Simulation summary

r2SCAN predicts that TiCoPdSn (I-4m2) has a DOS at the Fermi level (SOC included) of 0.40 per eV per atom. r2SCAN gives Ti2CrNi9 (P4/mmm) a N(E_F) of 0.72 per eV per atom.